First-principles data

formula; space group; method; WF [eV]
Ti₂Mn₃Al(101̄0) slab; P6₃/mmc; DFT (r2SCAN); 4.24
L21 ScPd₂Ga(110) slab; -; DFT (r2SCAN); 4.02